TaC (tantalum(IV) carbide), thin (001)-oriented layer, film thickness ~11 Å by PBEsol => DOS near EF (about ±0.2 eV) 0.349 states/eV per atom
Hg2Mg (space group No. 139) by MS2 => DOS near EF (about ±0.2 eV) 0.268 states/eV per atom, avg. Fermi velocity vF 10.72 10⁵ m/s